Task: estimate the DFT (r2SCAN) result for Cl$_{4}$PbSn (P-1).
Answer: lowest zone-centre optic mode frequency (negative when imaginary) 34.71 1/cm, relative permittivity ε$_{r}$ (electronic contribution, averaged over directions) 4.023 and polarization-averaged long-wavelength refractive index 2.006

Q: What does sX-LDA give for CGe$_{5}$Si$_{2}$ (Cmm2) (pressurized to 16 GPa)?
A: The DOS within ~0.2 eV of E$_{F}$ is 0.036 states/eV per atom.

Task: estimate the r²SCAN+D3(BJ) result for Cl$_{2}$OZn$_{2}$ (P-3m1).
Answer: heat of formation -1.33 eV/atom

Q: What does LAK give for GaMgPt$_{2}$ (P4/mmm)?
A: The heat of formation is -0.76 eV/atom.

Q: What does AM05 give for HfSi$_{4}$Ti$_{2}$W (Pm)?
A: The volume per atom is 14.7 Å³ per atom.

Task: estimate the AM05 result for TiTaWRu (P4mm).
Answer: volume per atom 15.3 Å³ per atom

Task: estimate the TASK result for Al$_{3}$As$_{2}$P (Imm2).
Answer: hole effective mass m$_{h}$* harmonically averaged over directions 0.368 m₀

Task: estimate the hybrid DFT (HSE06) result for GeS (germanium monosulfide) (Cmcm).
Answer: calculated bandgap energy 0.59 eV
In the lab, GeS (orthorhombic) shows a band gap of 1.6 eV (indirect).